{"compound": "PrFe2Si2", "space_group": "I4/mmm", "system": "(001) surface", "method": "RPBE", "RPBE E_ads(NH3, molecular) [eV]": -0.47}